{"formula": "tetragonal Al2MnB2", "sg": "P4/mbm", "xc": "PBEsol+SOC", "electronic density of states near the Fermi level (within about 0.2 eV) [states/eV per atom]": 0.554, "largest single-site spin moment (m_max) [μ_B]": 0.770, "maximum on-site orbital magnetic moment (absolute value) [μ_B]": 0.040}
{"formula": "orthorhombic GaTi2", "sg": "Cmcm", "case": "+4.5% shear strain between [001] and [100]", "xc": "mBEEF", "remark": "doubtful: the average over energy may be far from the value at the Fermi level itself, and can even change the other way", "electronic density of states near the Fermi level (within about 0.2 eV) [states/eV per atom]": 0.931}
{"formula": "trigonal Mg6Hg2S7Se", "sg": "P3m1", "xc": "MACE-MPA-0 (machine-learned potential)", "incompressibility [GPa]": 51}
{"formula": "trigonal ZnCdMg2O4", "sg": "P3m1", "xc": "GW (G₀W₀@r2SCAN)", "computed direct gap Eg,dir [eV]": 2.312}
{"formula": "tetragonal TaW4Nb5", "sg": "P4/mmm", "xc": "DFT (r2SCAN)", "mean atomic volume [Å³/atom]": 17}
{"formula": "rhombohedral Bi2LiK2Rb3", "sg": "R-3m", "xc": "DFT (PBEsol)", "remark": "doubtful: the gap is so narrow that the bands may be inverted", "mh* (harmonic average over directions) [m0]": 1.044}
{"formula": "monoclinic NbVSr2O6", "sg": "C2/m", "case": "no spin", "xc": "vdW-DF", "mean atomic volume [Å³/atom]": 13}
{"formula": "tetragonal SnCu3Pd4", "sg": "I4/mmm", "xc": "PET-MAD-S 1.6 (machine-learned potential)", "remark": "without LO-TO splitting", "maximum zone-center phonon frequency (no LO-TO splitting) [1/cm]": 194}